Computed values

RPBE//rev-vdW-DF2 predicts that the reaction Ru(C6H6)(chd)* → Ru(cyclo[CH2CHCHCHCHCH])(C6H6)* + H* on Al-terminated RuAl(100) precovered with 22.3 Ru per nm² (1.61 nm² cell, chd: 1,3-cyclohexadiene) (remark: the barrier may be far too high, as the path may not begin at the reactant's lowest pose; the saddle has no imaginary mode on a rigid slab; the program warned about an electronic state; the search may have missed a lower arrangement of the layer; DFT didn't follow the whole path) has an E_TS − E(gas-phase reactant) of -2.48 eV.

rev-vdW-DF2 predicts that the elementary step H2O* → OH* + H* on N(CH3)2-covered Mo(321) with 3.6 preadsorbed N(CH3)2 per nm² (cell cross-section 1.11 nm^2) (remark: this method missed its lab check on clean surfaces' barriers; any barrier to entering the layer is left out) has an E_TS − E(gas-phase reactant) of -0.22 eV.

RPBE//rev-vdW-DF2 predicts that the reaction SiH3Cl* → SiH3* + Cl* on Si-terminated tetragonal MoSi2(112) precovered with 4.0 N(CH3)2 per nm² (1.24 nm² cell) (remark: the barrier may be too low, as DFT didn't follow the whole path) has an E_TS − E(gas-phase reactant) of 2.14 eV.

RPBE//rev-vdW-DF2 gives the reaction Ti(N(CH3)2)3(Cp)* → Ti(CH3NCH2)(N(CH3)2)2(Cp)* + H* on Si-terminated C54-TiSi2(111) precovered with 8.8 Si per nm² (1.82 nm² cell) (remark: the barrier may be too high, as the path starts above the reactants' lowest state; the search may have missed a lower arrangement of the layer) an E_TS − E(gas-phase reactant) of 1.23 eV and an E_TS(covered) − E_TS(clean), both relative to the gas phase of -0.55 eV.

RPBE//rev-vdW-DF2 gives HCOOH(ads) → HCO(ads) + OH(ads) on EtCp-precovered Rh(111) (1.9 (EtCp) per nm²) (cell cross-section 1.57 nm^2) (remark: any barrier to entering the layer is left out) an E_TS − E(gas-phase reactant) of 0.55 eV.

optB88-vdW//rev-vdW-DF2 predicts that the reaction Ru(cymene)(tmm)* → Ru(cyclo[C(C(CH3)2)CHCHC(CH3)CHCH])(tmm)* + H* on Ru(0001) precovered with 7.5 NH per nm² (1.59 nm² cell, cymene: p-cymene, tmm: trimethylenemethane) (remark: the same calculation in rev-vdW-DF2 missed its lab check on clean surfaces' barriers; the layer has a lower arrangement that the search missed; any barrier to entering the layer is left out) has an E_TS − E(gas-phase reactant) of 0.02 eV.

rev-vdW-DF2 predicts that the reaction SiH4* → SiH3* + H* on Si-terminated NbSi2(10-12) precovered with 3.9 N(CH3)2 per nm² (1.53 nm² cell) (remark: this method missed its lab check on clean surfaces' barriers; the layer rearranges into a higher form than its reference, and a lower one may exist; any barrier to entering the layer is left out) has an E_TS − E(gas-phase reactant) of -0.30 eV.

rev-vdW-DF2 gives SiH2I2* dissociation to SiHI2* and H* on the Ni/Si-terminated NiSi(111) surface at a preadsorbed Cl coverage of 6.9 nm⁻² (cell cross-section 1.16 nm^2) (remark: this method missed its lab check on clean surfaces' barriers) an E_TS − E(gas-phase reactant) of 0.33 eV.

rev-vdW-DF2 gives the reaction Co(iPr-dad)2* → Co(CH3CH(CH3)NCHCNCH(CH3)CH3)(iPr-dad)* + H* on Co/Si-terminated CoSi(100) precovered with 3.8 I per nm² (1.56 nm² cell, iPr-dad: 1,4-diisopropyl-1,4-diazabutadiene) (remark: this method missed its lab check on clean surfaces' barriers; the search may have missed a lower arrangement of the layer; any barrier to entering the layer is left out) an E_TS − E(gas-phase reactant) of -1.46 eV.

optB88-vdW//rev-vdW-DF2 gives the dissociation of adsorbed HCN into adsorbed CH and N on N-precovered Ir(111) (3.9 N atoms per nm²) (cell cross-section 1.03 nm^2) (remark: the same calculation in rev-vdW-DF2 missed its lab check on clean surfaces' barriers; the barrier may be too high, as the path starts above the reactants' lowest state; the layer rearranges into a higher form than its reference, and a lower one may exist; any barrier to entering the layer is left out) an E_TS − E(gas-phase reactant) of 0.45 eV.

optB88-vdW//rev-vdW-DF2 predicts that the reaction AlCpI2* → AlCpI* + I* on Al/Rh-terminated RhAl(110) (remark: the same calculation in rev-vdW-DF2 missed its lab check) has an E_TS − E(gas-phase reactant) of -2.85 eV.

RPBE//rev-vdW-DF2 predicts that the reaction SiH3N(CH3)2* → SiH2N(CH3)2* + H* on Ru/Si-terminated CsCl-type RuSi(110) with 2.1 trimethylenemethane (tmm) per nm² preadsorbed (0.97 nm² cell, tmm: trimethylenemethane) has an E_TS − E(gas-phase reactant) of -0.26 eV and an E_TS(covered) − E_TS(clean), both relative to the gas phase of 0.47 eV.